Computed values

Si2/RuAl(100) (Al-terminated) / rev-vdW-DF2 / shortest Si-Al distance (adsorbate Si, surface Al) 2.56 Å / shortest Si-Ru distance (adsorbate Si, surface Ru) 2.90 Å / adsorbate Si–Si bond length 2.56 Å